Computed values

LuCoIrGe2 (space group I-4m2); hybrid DFT (HSE06); C<sub>33</sub>: 277.5 GPa; C<sub>44</sub>: 84.90 GPa; Poisson's ratio from the Hill-averaged bulk and shear moduli: 0.272; longitudinal sound velocity v<sub>l</sub> (polycrystalline): 4.830 km s⁻¹; aggregate shear-wave velocity V<sub>S</sub>: 2.704 km s⁻¹; Debye temperature Θ<sub>D</sub> from the average sound velocity: 353.9 K
ScGaO<sub>3</sub> (space group R32, no. 155); TASK (remark: doubtful); electron effective mass: 1.23 m_0
NaLiRaSnSe4 (space group I-4), +1.2% uniaxial strain along [001]; hybrid DFT (HSE06); theoretical E<sub>gap</sub>: 2.91 eV
Hf<sub>2</sub>TiS<sub>3</sub>Se<sub>2</sub>Te (space group Cm, no. 8); r2SCAN+D3(BJ); density: 6.073 g/cc; mean nearest-neighbor separation: 2.542 Å; unit cell dimension a: 14.23 Å; cell length b: 3.632 Å; c: 8.711 Å; lattice parameter β (conventional cell): 107.1 deg
Ag3ScCl6 (space group R-3); DFT-LDA; B<sub>0</sub>: 50 GPa
Pb<sub>3</sub>CdS<sub>4</sub> (space group Pmmm, no. 47); DFT (r2SCAN); directional harmonic mean hole mass ⟨1/m<sub>h</sub>*⟩⁻¹: 0.119 m_0
Ra<sub>2</sub>TeF<sub>2</sub> (space group I4/mmm, no. 139); SOGGA; cell volume per atom: 27.7 A^3/atom
TaVGa<sub>2</sub> (space group Amm2, no. 38), +1.6% (001) biaxial strain; rev-vdW-DF2; density of states N(E) averaged over approximately E<sub>F</sub> ± 0.2 eV: 0.375 states/eV per atom; average v<sub>F</sub>: 3.213 10⁵ m/s; E<sub>strained</sub> − E<sub>unstrained</sub>: 6.204 meV atom⁻¹; mean in-plane stress σ<sub>∥</sub> (positive = tensile): 3.996 GPa
YScPdPt (space group Amm2); DFT (PBEsol); lowest optical phonon frequency at Γ (imaginary shown as negative): 86.55 cm⁻¹; total EPC strength λ: 0.309; electronic mean free path ℓ at room temperature: 6.667 nm
Ba<sub>2</sub>La<sub>2</sub>O<sub>2</sub>S<sub>3</sub> (space group C2/m, no. 12); DFT-LDA; cell volume per atom: 24.3 A^3/atom
WAl (space group Fd-3m, no. 227); hybrid DFT (HSE06); density of states N(E) averaged over approximately E<sub>F</sub> ± 0.2 eV: 0.144 states/eV per atom
MgAgIn (space group F-43m, no. 216); DFT (PBEsol); density of states N(E) averaged over approximately E<sub>F</sub> ± 0.2 eV: 0.401 states/eV per atom; average v<sub>F</sub>: 10.96 10⁵ m/s; G<sub>VRH</sub>: 17.13 GPa; aggregate Young's modulus Y (VRH): 46.87 GPa; C<sub>11</sub>: 80.02 GPa; C<sub>12</sub>: 48.80 GPa